First-principles data

With r2SCAN+U, we obtain for Co2PdRhO6 (R3, No. 146) a hole eff. mass (ab plane) of 3.6 m0 and a hole mass parallel to the c-axis of 1.4 m0. Calculations on Ba3Rh2H12 (P-3m1, No. 164) with r²SCAN yield a hole eff. mass (ab plane) of 13 m0 and a hole mass parallel to the c-axis of 5.3 m0.